According to r2SCAN on HSE06 geometries, Li on Ga's site in zinc-blende GaP (F-43m) (charge -1, spin 1/2, about C3v symmetry, nucleus: P with 3 Ga at 2.31 to 2.33 Å and 1 Li at 2.33 Å, 3.94 Å from the atom with the most spin, mean of 3 alike) (remark: the isotropic part lacks core polarization) has an isotropic component of the phosphorus-31 hyperfine tensor of 27.3 MHz and an anisotropic part of the ³¹P hyperfine tensor, (A∥ − a_iso)/2 of 13.4 MHz.

According to DFT-HSE06, the hydrogen–boron complex (H_i–B_In) in indium monophosphide (charge 0, spin 1/2, about C3v symmetry, nucleus: P with 1 H at 1.94 Å and 3 In at 2.54 Å, with the most spin) (remark: this charge is never the stable one; the isotropic part lacks core polarization) has an isotropic component of the phosphorus-31 hyperfine tensor of 452 MHz and an anisotropic part of the ³¹P hyperfine tensor, (A∥ − a_iso)/2 of 198 MHz.

At the DFT-HSE06 level, the phosphorus–magnesium complex (PC–MgSi) in 4H-carborundum (P63mc, no. 186) (4H polytype, charge 0, spin 1/2, on the quasi-cubic site of C and the quasi-cubic site of Si, about Cs symmetry, nucleus: P with 3 Si at 2.13 to 2.15 Å and 1 Mg at 2.34 Å, part of the defect, 3.22 Å from the atom with the most spin) (remark: rough, as it's sensitive to the k-mesh; the isotropic part lacks core polarization) shows an isotropic component of the phosphorus-31 hyperfine tensor of 57.8 MHz and an anisotropic part of the ³¹P hyperfine tensor, (A∥ − a_iso)/2 of 14.6 MHz.